Calculated properties

Crystal, Case, Theory, Remark, +1/0 CTL referenced to the 4H-SiC VBM [eV], 0/-1 CTL referenced to the 4H-SiC VBM [eV]
near-interface Si dangling bond with three C back-bonds at SiO₂/4H-SiC(11̄00), 0.4 Å into the 4H-SiC from interface 2, DFT-HSE06, one site in one model; a nearby site is lower; a lower state of another sort isn't counted; this method failed its lab check, 2.41, 2.87